First-principles data

Within PBEsol on r²SCAN geometries, Pt on Ti's site in Ti5Si3 in P63/mcm (the lowest of the inequivalent sites, rich limits set by the pure elements or spontaneous vacancies, ignoring other compounds) (remark: not checked against measurements; a lower electronic state may exist) is found to have a Pt impurity formation energy in the Ti-rich limit, referenced to bulk Pt of 0.33 eV and a Pt impurity formation energy in the Si-rich limit, referenced to bulk Pt of -1.02 eV. One CO2 molecule in Si27C18O45H54 model of organosilicate glass (SiCOH) with a methyl-to-silicon ratio of 2:3 (lowest-energy site in one cell, centered 2.65 Å from the nearest atom of the pristine glass, shortest contact O–H 2.66 Å) was studied in PBE0-D3(BJ) on r²SCAN+rVV10 geometries (remark: not checked against measurements; the glass is a bond-switching model), where its ΔE_sol (free gas → dissolved state, negative if exothermic) equals -0.35 eV. Within PBEsol on r²SCAN geometries, an extra Ru atom in amorphous Al3O3N (charge +3, Fermi level at mid-gap, mean over cells' lowest sites) (remark: not checked against measurements; a learned potential made the glass) is found to have an E_sol (ref. bulk Ru) of 5.08 eV and a dissolution energy with respect to a free Ru atom of -2.69 eV. Rh on Al's site in NiAl in Pm-3m (rich limits set by the pure elements or spontaneous vacancies, ignoring other compounds) was studied in RPBE on r²SCAN geometries (remark: not checked against measurements), where its Rh impurity formation energy in the Ni-rich limit, referenced to bulk Rh equals -0.16 eV and its Rh impurity formation energy in the Al-rich limit, referenced to bulk Rh equals 0.88 eV. an extra In atom in amorphous SiBCN with 8% H (charge +1, Fermi level at mid-gap, mean over cells' lowest sites) was studied in r2SCAN meta-GGA (remark: not checked against measurements; the glass is a bond-switching model; the guest binds to a flaw of the glass in some cells; the glass settled further in some cells), where its E_sol (ref. bulk In) equals 0.44 eV and its dissolution energy with respect to a free In atom equals -1.96 eV. Within optB86b-vdW on r²SCAN geometries, Au on Mo's site in MoSi2 in I4/mmm (remark: not checked against measurements; may not be converged with the cell's size) is found to have a defect formation energy of dissolved Au, chemical potentials fixed by bulk Au and bulk Mo of 3.78 eV. Within r²SCAN on r²SCAN+rVV10 geometries, one Ar atom in hydrogenated amorphous silicon-carbon alloy (a-SiC:H) with 42 at.% H (model composition Si40C44H60) (lowest-energy site in one cell, centered 2.85 Å from the nearest atom of the pristine glass, shortest contact Ar–H 2.86 Å) (remark: not checked against measurements; the glass is a bond-switching model) is found to have a ΔE_sol (free gas → dissolved state, negative if exothermic) of -0.08 eV. Within DD-PBE0 on r²SCAN geometries, an extra Ag atom in hydrogenated amorphous silicon, with 10% H (charge +1, Fermi level at mid-gap, mean over cells' lowest sites) (remark: not checked against measurements; a learned potential made the glass; the glass settled further in some cells) is found to have a dissolution energy with respect to a free Ag atom of -2.07 eV.